DFT results

* hexagonal Zr2InN in P6_3/mmc: r²SCAN αV/3 at 1000 K 9.4 ppm/°C, αV/3 at 1300 K 9.5 ppm/°C
* Sr3IrO6 in R-3, at 600 K: r²SCAN 3rd-order/2nd-order force ratio in percent for thermal displacements with classical statistics 23, percentage contribution of four-phonon processes to the scattering of heat-carrying phonons 7, percentage contribution of tunneling to thermal conductivity 15